r2SCAN gives Sc-doped tetragonal (P42/nmc) Hf₀.₅Zr₀.₅O₂ with Sc on 12.5% of cation sites and compensating vacancies on 3.12% of O sites (Hf₁₄Zr₁₄Sc₄O₆₂ SQS supercell, one configuration, matched to the polar phase's (001) plane at 0% biaxial strain, own lowest-energy orientation) (remark: the same calculation in r2SCAN+rVV10 missed its lab check; the tetragonal cell is distorted, and is tetragonal only on average) a ⟨ε^S⟩, static relative permittivity of 36.7, a static relative permittivity perpendicular to the film plane, strain held fixed, 4-fold axis lying in the plane of 44.4, a smallest principal static relative permittivity, strain-clamped of 19.2, an intermediate principal clamped static permittivity ε^S of 35.7 and a largest principal low-frequency dielectric constant, clamped (fixed strain) of 55.3.
LDA gives a (111) superlattice of rock-salt MgO and BeO (2 and 1 cation planes in turn, stress-free, space group Pc, pseudocubic axes a ≤ b ≤ c, single domain at 0 K and fixed strain) (remark: not checked against measurements; the rock-salt cell is probably only metastable; the rock-salt cell is far from its ideal form; functionals give different space groups; r2SCAN+rVV10 misses the rise in permittivity seen in real (Be,Mg)O films) a ⟨εs⟩ of 9.19, a cross-plane static dielectric constant κ of 9.74, a static εr (E ∥ a) of 9.14, a total (electronic + ionic) dielectric constant along b of 9.14 and a static relative permittivity along the c axis of 9.30.
PBEsol predicts that a perovskite superlattice with SrTiO₃ and BaZrO₃ layered parallel to the (111) plane (3 and 1 cation planes in turn, stress-free, space group P1, pseudocubic axes a ≤ b ≤ c, single domain at 0 K and fixed strain) (remark: the same calculation in r2SCAN+rVV10 missed its lab check; functionals disagree on how polar it is; the cell is polar, so this may be a frozen ferroelectric's response; its symmetry isn't settled; omits the quantum motion that keeps real SrTiO3 non-polar) has a ⟨εs⟩ of 413, a cross-plane static dielectric constant κ of 194, a static εr (E ∥ a) of 419, a total (electronic + ionic) dielectric constant along b of 356 and a static relative permittivity along the c axis of 463.
r²SCAN+rVV10 gives the tetragonal polymorph of ZrO₂ (P42/nmc) with titanium replacing 12.5% of the host cations (Zr₂₈Ti₄O₆₄ SQS supercell, one configuration, matched to the polar phase's (111) plane at -2% biaxial strain, own lowest-energy orientation) (remark: this method missed its lab check; the tetragonal cell is distorted, and is tetragonal only on average) a ⟨ε^S⟩, static relative permittivity of 44.4, an out-of-plane static permittivity at fixed strain, fourfold axis about 55° from the film normal of 49.7, a smallest principal static relative permittivity, strain-clamped of 19.9, an intermediate principal clamped static permittivity ε^S of 48.9 and a largest principal low-frequency dielectric constant, clamped (fixed strain) of 64.5.
r2SCAN gives O-deficient, Sc-doped monoclinic ZrO₂ (P21/c), 12.5% of cation sites holding Sc and 3.12% of O sites empty for charge neutrality (0 GPa, Zr₂₈Sc₄O₆₂ quasirandom supercell, single configuration) a ⟨ε^S⟩, static relative permittivity of 19.4, a smallest principal static relative permittivity, strain-clamped of 16.6, an intermediate principal clamped static permittivity ε^S of 20.3 and a largest principal low-frequency dielectric constant, clamped (fixed strain) of 21.2.
r²SCAN+rVV10 gives polar orthorhombic (Pca21) ZrO2 with Ba on 3.12% of the cation sites and compensating vacancies on 1.56% of the O sites ((111) film at +2% biaxial strain, one quasi-random Zr31BaO63 cell) (remark: not checked against measurements) a ⟨ε^S⟩, static relative permittivity of 27.9, a clamped out-of-plane dielectric constant of the film (static) of 26.5, an average high-frequency dielectric constant ε∞ of 5.01, an εaa(0) at fixed strain, a being the long axis of 23.1, a clamped static relative permittivity along b of 29.3 and a κ along the polar axis c (static, fixed strain) of 31.3.
PBEsol gives O-deficient, Zn-doped monoclinic Hf₀.₅Zr₀.₅O₂ (P21/c), 3.12% of cation sites holding Zn and 1.56% of O sites empty for charge neutrality (0 GPa, Zr₁₆Hf₁₅ZnO₆₃ quasirandom supercell, single configuration) a ⟨ε^S⟩, static relative permittivity of 19.3, a smallest principal static relative permittivity, strain-clamped of 16.1, an intermediate principal clamped static permittivity ε^S of 20.1 and a largest principal low-frequency dielectric constant, clamped (fixed strain) of 21.7.
r²SCAN+rVV10 predicts that tetragonal (P42/nmc) HfO2 with La on 6.25% of the cation sites and compensating vacancies on 1.56% of the O sites (stress-free, one quasi-random Hf30La2O63 cell) (remark: this method missed its lab check; the tetragonal cell is distorted, and is tetragonal only on average) has a ⟨ε^S⟩, static relative permittivity of 39.4, a smallest principal static relative permittivity, strain-clamped of 25.0, an intermediate principal clamped static permittivity ε^S of 32.5 and a largest principal low-frequency dielectric constant, clamped (fixed strain) of 60.6.
HSE06 predicts that tetragonal P42/nmc ZrO₂ co-doped with Y on 12.5% of cation sites and F on 6.25% of anion sites (0 GPa, Zr₂₈Y₄O₆₀F₄ quasirandom supercell, single configuration) (remark: the same calculation in r2SCAN+rVV10 missed its lab check; the tetragonal cell is distorted, and is tetragonal only on average) has a ⟨ε^S⟩, static relative permittivity of 39.8, a smallest principal static relative permittivity, strain-clamped of 20.6, an intermediate principal clamped static permittivity ε^S of 46.0 and a largest principal low-frequency dielectric constant, clamped (fixed strain) of 52.7.
PBEsol predicts that polar o-Hf₀.₅Zr₀.₅O₂ with 12.5% of the cations replaced by Ti ((111)-oriented film at 0% biaxial strain, single Hf₁₄Zr₁₄Ti₄O₆₄ special quasirandom structure) (remark: not checked against measurements) has a ⟨ε^S⟩, static relative permittivity of 29.1, a clamped out-of-plane dielectric constant of the film (static) of 28.1, an average high-frequency dielectric constant ε∞ of 5.61, an εaa(0) at fixed strain, a being the long axis of 24.6, a clamped static relative permittivity along b of 32.0 and a κ along the polar axis c (static, fixed strain) of 30.8.
PBEsol predicts that Ta,N-codoped polar orthorhombic HfO₂ (Pca2₁) with Ta on 3.12% of cation sites and N on 1.56% of anion sites (0 GPa, Hf₃₁TaO₆₃N quasirandom supercell, single configuration) has a ⟨ε^S⟩, static relative permittivity of 22.7, an εaa(0) at fixed strain, a being the long axis of 20.2, a clamped static relative permittivity along b of 25.1 and a κ along the polar axis c (static, fixed strain) of 22.9.
r2SCAN gives Gd,Si-codoped t-ZrO₂ (P42/nmc) with 12.5% Gd and 6.25% Si on the cation sublattice and 3.12% of O sites vacant for charge compensation (0 GPa, Zr₂₆Gd₄Si₂O₆₂ quasirandom supercell, single configuration) (remark: the same calculation in r2SCAN+rVV10 missed its lab check; the tetragonal cell is distorted, and is tetragonal only on average) a ⟨ε^S⟩, static relative permittivity of 32.9, a smallest principal static relative permittivity, strain-clamped of 25.2, an intermediate principal clamped static permittivity ε^S of 35.7 and a largest principal low-frequency dielectric constant, clamped (fixed strain) of 38.0.
r²SCAN+rVV10 with PBEsol's Born charges and ε∞ predicts that rocksalt MgO with 5 Mg replaced by Be in a supercell of 16 formula units (most favorable arrangement found, cell and ions relaxed, space group P1, pseudo-cubic axes with a ≤ b ≤ c, monodomain fixed-strain response at 0 K) (remark: this method missed its lab check; the rock-salt cell is probably only metastable; r2SCAN+rVV10 misses the rise in permittivity seen in real (Be,Mg)O films) has a ⟨εs⟩ of 9.48, a static εr (E ∥ a) of 9.29, a total (electronic + ionic) dielectric constant along b of 9.38 and a static relative permittivity along the c axis of 9.78.
HSE06 predicts that polar orthorhombic (Pca21) Hf0.5Zr0.5O2 with La on 18.8% of the cation sites and compensating vacancies on 4.69% of the O sites (stress-free, one quasi-random Hf13Zr13La6O61 cell) (remark: the polar phase is strongly distorted) has a ⟨ε^S⟩, static relative permittivity of 25.4, an εaa(0) at fixed strain, a being the long axis of 25.1, a clamped static relative permittivity along b of 25.0 and a κ along the polar axis c (static, fixed strain) of 26.2.
r2SCAN predicts that tetragonal (P42/nmc) HfO2 with La on 6.25% of the cation sites, compensating vacancies on 1.56% of the O sites and uncompensated vacancies on 3.12% of the O sites (stress-free, one quasi-random Hf30La2O61 cell) (remark: the same calculation in r2SCAN+rVV10 missed its lab check; the tetragonal cell is distorted, and is tetragonal only on average) has a ⟨ε^S⟩, static relative permittivity of 31.1, a smallest principal static relative permittivity, strain-clamped of 26.1, an intermediate principal clamped static permittivity ε^S of 29.1 and a largest principal low-frequency dielectric constant, clamped (fixed strain) of 38.0.
r²SCAN+rVV10 gives polar orthorhombic HfO₂ (space group 29) with cation-site Sr at 3.12% and compensating O vacancies on 1.56% of the O sublattice ((111)-oriented film at -3% biaxial strain, single Hf₃₁SrO₆₃ special quasirandom structure) (remark: not checked against measurements) a ⟨ε^S⟩, static relative permittivity of 20.1, a clamped out-of-plane dielectric constant of the film (static) of 22.2, an average high-frequency dielectric constant ε∞ of 4.71, an εaa(0) at fixed strain, a being the long axis of 17.7, a clamped static relative permittivity along b of 20.3 and a κ along the polar axis c (static, fixed strain) of 22.2.
LDA gives a perovskite superlattice with SrTiO₃ and CaHfO₃ layered parallel to the (001) plane (1 and 1 cation planes in turn, stress-free, space group Pc, pseudocubic axes a ≤ b, single domain at 0 K and fixed strain) (remark: the same calculation in r2SCAN+rVV10 missed its lab check; the cell is polar, so this may be a frozen ferroelectric's response; omits the quantum motion that keeps real SrTiO3 non-polar) a ⟨εs⟩ of 54.2, a cross-plane static dielectric constant κ of 63.3, a static εr (E ∥ a) of 49.6, a total (electronic + ionic) dielectric constant along b of 49.6 and a static relative permittivity along the c axis of 63.3.
r²SCAN+rVV10 gives lanthanum and tantalum co-doped HfO₂, monoclinic P21/c polymorph, 6.25% and 6.25% of cation sites respectively (0 GPa, Hf₂₈La₂Ta₂O₆₄ quasirandom supercell, single configuration) a ⟨ε^S⟩, static relative permittivity of 18.9, a smallest principal static relative permittivity, strain-clamped of 15.3, an intermediate principal clamped static permittivity ε^S of 19.9 and a largest principal low-frequency dielectric constant, clamped (fixed strain) of 21.5.
r²SCAN+rVV10 gives O-deficient, Nd-doped monoclinic ZrO₂ (P21/c), 6.25% of cation sites holding Nd and 1.56% of O sites empty for charge neutrality (Zr₃₀Nd₂O₆₃ SQS supercell, one configuration, matched to the polar phase's (001) plane at +2% biaxial strain, own lowest-energy orientation) (remark: not checked against measurements) a ⟨ε^S⟩, static relative permittivity of 20.2, a static permittivity normal to the film at fixed strain, with its long axis in the film's plane and its twofold axis in the film's plane of 22.9, an average high-frequency dielectric constant ε∞ of 4.81, a smallest principal static relative permittivity, strain-clamped of 17.1, an intermediate principal clamped static permittivity ε^S of 20.5 and a largest principal low-frequency dielectric constant, clamped (fixed strain) of 22.9.
r2SCAN gives O-deficient, Al-doped monoclinic Hf₀.₅Zr₀.₅O₂ (P21/c), 6.25% of cation sites holding Al and 1.56% of O sites empty for charge neutrality (Hf₁₅Zr₁₅Al₂O₆₃ SQS supercell, one configuration, matched to the polar phase's (001) plane at 0% biaxial strain, own lowest-energy orientation) (remark: not checked against measurements) a ⟨ε^S⟩, static relative permittivity of 18.5, a static permittivity normal to the film at fixed strain, with its long axis along the film's normal and its twofold axis in the film's plane of 15.8, an average high-frequency dielectric constant ε∞ of 4.61, a smallest principal static relative permittivity, strain-clamped of 15.4, an intermediate principal clamped static permittivity ε^S of 19.5 and a largest principal low-frequency dielectric constant, clamped (fixed strain) of 20.5.
LDA predicts that polar orthorhombic (Pca2_1) Hf₀.₅Zr₀.₅O₂, La on 6.25% of cation sites, Ge on 3.12% of cation sites, compensating O vacancies on 1.56% of O sites (0 GPa, Zr₁₅Hf₁₄La₂GeO₆₃ quasirandom supercell, single configuration) has a ⟨ε^S⟩, static relative permittivity of 24.2, an εaa(0) at fixed strain, a being the long axis of 20.4, a clamped static relative permittivity along b of 26.0 and a κ along the polar axis c (static, fixed strain) of 26.1.
HSE06 gives Yb-doped tetragonal (P42/nmc) Hf₀.₅Zr₀.₅O₂ with Yb on 18.8% of cation sites and compensating vacancies on 4.69% of O sites (0 GPa, Hf₁₃Zr₁₃Yb₆O₆₁ quasirandom supercell, single configuration) (remark: the same calculation in r2SCAN+rVV10 missed its lab check; the tetragonal cell is distorted, and is tetragonal only on average; nearer to cubic than to tetragonal) a ⟨ε^S⟩, static relative permittivity of 28.6, a smallest principal static relative permittivity, strain-clamped of 26.3, an intermediate principal clamped static permittivity ε^S of 28.0 and a largest principal low-frequency dielectric constant, clamped (fixed strain) of 31.6.
r²SCAN+rVV10 with PBEsol's Born charges and ε∞ gives Sn-doped CaTiO₃ perovskite (2 Sn replacing Ti per 8 f.u.) (monodomain at 0 K and constant strain, one unstressed quasi-random configuration, SG P21, pseudocubic lattice parameters a ≤ b ≤ c) (remark: this method missed its lab check; a very soft mode makes the permittivity uncertain along one axis; functionals disagree over twofold along one direction; r2SCAN+rVV10 overestimates undoped CaTiO3's permittivity) a ⟨εs⟩ of 234, a static εr (E ∥ a) of 113, a total (electronic + ionic) dielectric constant along b of 439 and a static relative permittivity along the c axis of 151.
PBEsol gives rutile-structured TiO₂ with 2 yttrium substituted for titanium and 1 missing oxygen atom per 8 formula units (epitaxial (001) film at -2% biaxial strain, lowest in energy of the configurations tested, Imm2, referred to ideal rutile axes, a ≤ b, mechanically clamped monodomain at 0 K) (remark: the same calculation in r2SCAN+rVV10 missed its lab check; undoped rutile TiO2 comes out much too soft) a ⟨εs⟩ of 42.1, an out-of-plane static κ of 57.7, a static εr (E ∥ a) of 34.3, a total (electronic + ionic) dielectric constant along b of 34.3 and a static relative permittivity along the c axis of 57.7.
PBEsol predicts that monoclinic (P21/c) HfO2 with Be on 9.38% of the cation sites and compensating vacancies on 4.69% of the O sites (stress-free, one quasi-random Hf29Be3O61 cell) has a ⟨ε^S⟩, static relative permittivity of 16.7, a smallest principal static relative permittivity, strain-clamped of 14.7, an intermediate principal clamped static permittivity ε^S of 17.3 and a largest principal low-frequency dielectric constant, clamped (fixed strain) of 18.2.
r²SCAN+rVV10 predicts that ZrO₂ in the polar orthorhombic Pca2_1 phase ((111) film, -1% epitaxial strain) (remark: not checked against measurements) has a ⟨ε^S⟩, static relative permittivity of 24.3, a clamped out-of-plane dielectric constant of the film (static) of 25.0, an average high-frequency dielectric constant ε∞ of 5.07, an εaa(0) at fixed strain, a being the long axis of 20.9, a clamped static relative permittivity along b of 25.9 and a κ along the polar axis c (static, fixed strain) of 26.1.
PBEsol gives O-deficient, Pb-doped monoclinic Hf₀.₅Zr₀.₅O₂ (P21/c), 9.38% of cation sites holding Pb and 4.69% of O sites empty for charge neutrality (0 GPa, Zr₁₅Hf₁₄Pb₃O₆₁ quasirandom supercell, single configuration) a ⟨ε^S⟩, static relative permittivity of 22.1, a smallest principal static relative permittivity, strain-clamped of 19.5, an intermediate principal clamped static permittivity ε^S of 22.3 and a largest principal low-frequency dielectric constant, clamped (fixed strain) of 24.4.
r²SCAN+rVV10 predicts that polar orthorhombic (Pca21) Hf0.5Zr0.5O2 with Ca on 3.12% of the cation sites and compensating vacancies on 1.56% of the O sites ((111) film at -2% biaxial strain, one quasi-random Zr16Hf15CaO63 cell) (remark: not checked against measurements) has a ⟨ε^S⟩, static relative permittivity of 22.3, a clamped out-of-plane dielectric constant of the film (static) of 23.8, an average high-frequency dielectric constant ε∞ of 4.84, an εaa(0) at fixed strain, a being the long axis of 19.1, a clamped static relative permittivity along b of 22.9 and a κ along the polar axis c (static, fixed strain) of 24.8.
LDA gives Mg-doped SrTiO₃ perovskite (1 Mg replacing Sr per 8 f.u.) (stress-free, space group Amm2, pseudocubic axes a ≤ b ≤ c, single domain at 0 K and fixed strain) (remark: the same calculation in r2SCAN+rVV10 missed its lab check; the cell is polar, so this may be a frozen ferroelectric's response; omits the quantum motion that keeps real SrTiO3 non-polar) a ⟨εs⟩ of 81.1, a static εr (E ∥ a) of 134, a total (electronic + ionic) dielectric constant along b of 54.5 and a static relative permittivity along the c axis of 54.5.
LDA predicts that Si,Sn-codoped polar orthorhombic HfO₂ (Pca2₁) with 3.12% Si and 3.12% Sn on the cation sites (0 GPa, Hf₃₀SiSnO₆₄ quasirandom supercell, single configuration) has a ⟨ε^S⟩, static relative permittivity of 21.9, an εaa(0) at fixed strain, a being the long axis of 19.0, a clamped static relative permittivity along b of 24.1 and a κ along the polar axis c (static, fixed strain) of 22.7.
r²SCAN+rVV10 with PBEsol's Born charges and ε∞ gives the anatase polymorph of TiO₂ with 1 O-site vacancy and substitution of 2 Ti by La per 16 formula units (lowest-energy arrangement identified, zero stress, space group P1, ideal anatase setting with a ≤ b, monodomain, clamped (constant-strain) response at 0 K) (remark: this method missed its lab check; the anatase cell is partly reconstructed; functionals give different space groups; the cell is polar, so this may be a frozen ferroelectric's response) a ⟨εs⟩ of 43.1, a static εr (E ∥ a) of 62.4, a total (electronic + ionic) dielectric constant along b of 41.2 and a static relative permittivity along the c axis of 25.8.
LDA gives perovskite-structured KTaO₃ ((001) film at +2% biaxial strain, space group Amm2, pseudocubic axes a ≤ b, single domain at 0 K and fixed strain) (remark: the same calculation in r2SCAN+rVV10 missed its lab check; the cell is polar, so this may be a frozen ferroelectric's response; the soft mode is very sensitive to the pseudopotentials) a ⟨εs⟩ of 50.2, an out-of-plane static κ of 46.2, a static εr (E ∥ a) of 52.2, a total (electronic + ionic) dielectric constant along b of 52.2 and a static relative permittivity along the c axis of 46.2.